Simulation summary

1. CoCp(CO)2 adsorbed on bare InP(110), molecular adsorbate, areal density 0.68 nm⁻²: r²SCAN+rVV10 shortest bond from adsorbate Co to surface In 2.92 Å, largest Co-C bond length change upon adsorption 0.023 Å